Computed values

According to SevenNet-l3i5 (machine-learned potential), Mg$_{2}$Zn$_{4}$SSe$_{5}$ (P3m1) has a bulk modulus B of 53 GPa.
At the LDA+U level, the point defect V$_{\mathrm{Fe}}^{0}$ in Ba$_{3}$TiFe$_{2}$O$_{9}$ (P-3m1) (30-atom cell) (remark: doubtful: the moment doesn't fit the electron count, so bands are partly filled on this k-mesh) shows a net spin magnetic moment per cell of 9.875 μ_B and a maximum local spin moment of 2.851 μ_B.
According to SevenNet-0 (machine-learned potential), AuCuF$_{6}$ (P2$_{1}$/c) has a formation energy from the elements of -1.14 eV atom⁻¹.
At the PBEsol+DMFT level, Co$_{3}$Ni (P6$_{3}$/mmc) shows a largest screened d-shell local moment in the paramagnetic phase of 0.904 μ_B and a maximum equal-time d-shell moment of 1.645 μ_B.
Measurements on undoped PtS (tetragonal, B17, P42/mmc) find an optical gap of 0.8 eV (polycrystal). At the DD-r²SCANH level, the point defect Co$_{\mathrm{Pt}}$ (site 3 of 3) in platinum(II) sulfide (P4$_{2}$/m) (6.25% Co) shows a computed largest eigenvalue gap in the neighborhood of the Fermi level of 0.684 eV, a computed gap between the highest occupied and lowest unoccupied levels of 0.684 eV, a net spin magnetic moment per cell of 1 μ_B and a maximum local spin moment of 1.150 μ_B.
At the HLE16 level, SrZrO3 (C2/c) shows a computed minimum direct band gap of 4.364 eV.
According to r²SCAN+rVV10, the point defect Se$_{\mathrm{Br}}$ in Sn$_{3}$Br$_{2}$I$_{4}$ (P-3m1) (25% Se) has an a of 4.344 Å, a c lattice constant of 20.56 Å, a doped-site bond distance d$_{avg}$, averaged over the 3 nearest neighbours of 2.823 Å and a ΔV/V (per-atom volumes) of -2.927 %.
According to PBEsol, a (001) film of Y2PtSi (about 7 Å thick (on the ordered crystal's own axes), with Lu for the outermost Y) has a DOS within ~0.2 eV of E$_{F}$ of 0.448 states/eV per atom.
At the HSE06 level, the point defect V$_{\mathrm{Sn}}^{0}$ (6-fold site) in SnSTe (Imma) (36-atom cell, from the pure elements) (remark: doubtful: it includes the strain energy of another functional's geometry) shows a formation energy E$_{f}$ of 1.93 eV.
According to HSEsol, a (10-10) surface slab of ruthenium monoboride (about 12 Å thick) has a DOS within ~0.2 eV of E$_{F}$ of 0.281 states/eV per atom.
According to SCAN+rVV10, a two-dimensional crystal of HfSn$_{2}$S$_{2}$Se$_{4}$ has an E$_{vac}$ − E$_{VBM}$ of 6.22 eV.
According to r²SCAN, vanadium replacing Ta in nickel tantalate (P4$_{2}$/mnm) (1 in 8) has a computed largest eigenvalue gap in the neighborhood of the Fermi level of 1.698 eV and a computed gap between the highest occupied and lowest unoccupied levels of 1.698 eV.
According to r²SCAN, Co$_{4}$PtNi$_{3}$ (R3m) has a DOS within ~0.4 eV of E$_{F}$ of 0.984 states/eV per atom, an electron spin polarization in an energy window around E$_{F}$ of -71.45 % and a maximum local spin moment of 2.002 μ_B.
At the rev-vdW-DF2 level, the point defect Au$_{\mathrm{Sn}}$ in cotunnite-type stannous chloride (1 in 8) shows an energy of substitution of 3.23 eV.
At the r²SCAN level, the (100) surface of BaRh2Zn2 (I4/mmm) (4.5 Å film) (remark: doubtful) shows a DOS within ~0.2 eV of E$_{F}$ of 0.786 states/eV per atom.
According to rev-vdW-DF2, a neutral Sb interstitial in Sb2SeTe2 (P-1) (30-atom cell) has a maximum host-atom displacement of 1.058 Å.
According to r²SCAN, the point defect H$_{\mathrm{i}}^{0}$ in Au$_{5}$Ag (Amm2) (36-atom cell) has a maximum host-atom displacement of 0.098 Å.
At the r²SCAN+rVV10 level, the point defect As$_{\mathrm{Mo}}$ in 2H-molybdenum ditelluride (P6$_{3}$/mmc) (1 in 8) shows an a of 3.603 Å, a c lattice constant of 14.07 Å, a doped-site bond distance d$_{avg}$, averaged over the 6 nearest neighbours of 2.731 Å and a ΔV/V (per-atom volumes) of 1.985 %.
According to PBEsol+SOC, A15 niobium-germanium (Pm-3n) has a DOS within ~0.4 eV of E$_{F}$ of 1.122 states/eV per atom.
According to rev-vdW-DF2, a two-dimensional crystal of indium(III) bromide (C2/m) (3 layers) has an E$_{vac}$ − E$_{VBM}$ of 7.30 eV.
According to HSE06, the (100) surface plane of MoIr$_{2}$Co (I4/mmm) (7.6 Å film) (remark: doubtful) has a work function Φ of 4.85 eV.
At the HSE06 level, the point defect V$_{\mathrm{La}}^{0}$ (site 4 of 5) in MgLa$_{12}$In$_{3}$ (P4/mmm) (32-atom cell) shows a DOS within ~0.4 eV of E$_{F}$ of 1.050 states/eV per atom.
At the HSE06 level, In$_{7}$P$_{2}$As$_{4}$Sb (P1) (remark: doubtful: the run may have ended in a false, metastable or unconverged electronic or spin state) shows a computed largest eigenvalue gap in the neighborhood of the Fermi level of 0.213 eV.
At the r²SCAN+D3(BJ) level, MgSn$_{4}$ZnO$_{6}$ (Cm) shows an electron effective mass of 0.51 m_0.
According to SCAN+rVV10, the (11-20) surface plane of MgPb$_{2}$SSe$_{2}$ (P3m1) (10.2 Å film) has an electron affinity (EA) of 3.52 eV.
According to SevenNet-l3i5 (machine-learned potential), the point defect Bi$_{\mathrm{Sn}}$ (next to 6 Pd and 3 Pt) in PdPtSn (P-62m) (1 in 9) (remark: doubtful: it relaxed to a cell whose proportions differ from the given one's by over 8%) has an energy of substitution of 1.05 eV.
According to HSE06, the (001) surface plane of SiSn (Fmmm) (11.0 Å film, hydrogen-capped) has an E$_{vac}$ − E$_{VBM}$ of 4.39 eV.
At the LDA+SOC level, a (001) surface slab of Au$_{3}$In (about 10 Å thick, with Al for the outermost In) shows a computed energy band gap of 0.00 eV.
According to HSE12, the (100) surface of SrLaGaO4 (I4mm) (9.6 Å film) (remark: doubtful: it includes the strain energy of another functional's geometry) has a surface energy per unit area of 1.17 J/m2.
At the Stillinger-Weber (force field) level, Cd$_{8}$Se$_{3}$STe$_{4}$ (Pm) shows a Voigt–Reuss–Hill shear modulus of 24.70 GPa, a VRH Young's modulus of 63.22 GPa, a Γ-point frequency of the computational cell's topmost phonon branch of 337.8 1/cm, a mixing energy relative to Cd$_{2}$SeTe and Cd$_{2}$STe in the R3m structure of 0.735 meV/atom, a Poisson's ratio from the Hill-averaged bulk and shear moduli of 0.280 and a longitudinal acoustic velocity (polycrystalline average) of 3.750 km/s.
At the MACE-MPA-0 (machine-learned potential) level, the point defect O$_{\mathrm{i}}^{0}$ in Mg$_{5}$AgZn$_{2}$ (Fmmm) (32-atom cell, from the pure elements) shows a formation energy E$_{f}$ of -3.92 eV.
At the MS-PBEl level, CaRuC (P4/nmm) shows a DOS within ~0.4 eV of E$_{F}$ of 0.467 states/eV per atom.